| formula | case | functional | remark | result |
|---|---|---|---|---|
| substrate-free single-layer h-BN | recoil ejection of N from the surface, single trajectory, topmost N bonded to 3 B atoms of the slab and given 20.66 eV of kinetic energy along the outward normal, 4.06 nm² supercell, T = 0 K | r2SCAN molecular dynamics | - | restoring force on N at 40.11 fs 0.66 eV/Å; restoring force on N at 51.81 fs 0.25 eV/Å |
| Ir atom dissolved interstitially in amorphous SiOCN with 11% H content | charge state q = 0, lowest-energy site per supercell, averaged over supercells | DD-PBE0 on r2SCAN geometries | not checked against measurements; the glass is a bond-switching model | E$_{sol}$ (ref. free Ir atom) -3.64 eV |
| a shorted capacitor of polar (Pca21) Hf0.5Zr0.5O2 (001) between Ta-ended TaN(111) electrodes | 8 cation planes thick, ordered alloy, rock-salt TaN strained to fit the film, abrupt single-domain model, polarization counted from cubic fluorite, with 1/2 O removed and 1/2 N added for each outermost cation at its top interface, polarized toward the top interface | r2SCAN+rVV10 | not checked against measurements; an electrode reconstructed; a band edge is near the Fermi level in r2SCAN+rVV10, so carriers may spill into the film | P$_z$(film center)/P$_z$(bulk) 84 % |
| gaseous IrCl2Br2 | name: dibromodichloroiridium | binary-encounter-Bethe (BEB) theory on Hartree-Fock orbitals with an ωB97M-V threshold | not checked against measurements; its ionization threshold is unsure; a ground state's spin is unsure | k$_{ion}$ (Maxwellian electrons, k$_{BT}$ = 2 eV) 3.8e-16 m³/s |